Computed values

(11-20)-oriented GaAlBi2 surface (P3m1, trigonal), 8.9 Å slab by GGA-PBEsol → electron affinity 3.84 eV
WMoSe3Te, two-dimensional (2D) nanosheet by HSE06@PBE (remark: doubtful) → electron affinity 3.47 eV
aluminum orthotantalate (AlTaO4) (C2/m, monoclinic), (100) surface plane, 17.4 Å slab by GGA-PBEsol → electron affinity 3.92 eV
Bi3SbSe3Te3 (Cm, monoclinic), two-dimensional (2D) nanosheet, 1-layer by r2SCAN+D3(BJ) (remark: doubtful) → electron affinity 4.51 eV
Sn3Ge (P3m1), (11-20) surface, 4.5 Å film, hydrogen-capped by DFT-LDA → electron affinity 3.37 eV
(0001)-oriented beta-trisilicon tetranitride surface (P63/m, hexagonal), 4.4 Å slab by HSE → electron affinity 4.15 eV; vs experiment: Si3N4 (amorphous): electron affinity 2.1 eV
Ga2SeS (R3m, rhombohedral), two-dimensional (2D) nanosheet, layer count 2 by PBEsol+D3(BJ) (remark: doubtful) → electron affinity 3.97 eV
(110)-oriented MgCdTe2 surface (I-42d, tetragonal), 9.1 Å slab by GGA-PBEsol → electron affinity 3.64 eV
(100)-oriented GeSi4 surface (C2/m, monoclinic), 11.3 Å film with H-terminated surfaces by rSCAN → electron affinity 3.63 eV
(110)-oriented anatase-type zirconium oxide surface, 4.2 Å slab by HSE06@PBE → electron affinity 1.79 eV; vs experiment: ZrO2 (phase not stated): electron affinity 2.4 eV
(110)-oriented YPaO4 surface (I41/amd, tetragonal), 5.7 Å slab by r2SCAN0 → electron affinity 0.71 eV
tin(II) oxide (SnO) (Pmn21, orthorhombic), two-dimensional (2D) nanosheet, layer count 2 by HSEsol → electron affinity 2.96 eV; vs experiment: SnO (P4/nmm): electron affinity 3.8 eV (printed film about 4 nm thick, UPS)